[PBEsol] Fr4AgBr3 [Cmmm]: volume = 50.1 Å^3/atom
[mBEEF] intermetallic Ni₂AuSn₂ [P3m1, #156], at 6 GPa: volume = 15.9 Å^3/atom
[HISS+SOC] La₂CuSi (lanthanum copper silicide) [Amm2, #38]: volume = 26.2 Å^3/atom
[SevenNet-l3i5 (machine-learned potential)] RbClF2 [R-3m] (remark: doubtful: it relaxed to a cell whose proportions differ from the given one's by over 8%): volume = 24.1 Å^3/atom
[r2SCAN] intermetallic CaAg₂Sn₂ [Fmmm, #69]: volume = 24.5 Å^3/atom
[MACE-MPA-0 (machine-learned potential)] Sr₂NiCuSb₂ (strontium nickel copper antimonide) [P6̄m2, #187], -2.4% biaxial strain in the (0001) plane: volume = 25.2 Å^3/atom
[PBEsol] Mg3AgGa2Al3 [P-62m]: volume = 18.2 Å^3/atom
[r2SCAN] Ca3 I2 Mg1 N1 P1 [Pm, #6]: volume = 25.1 Å^3/atom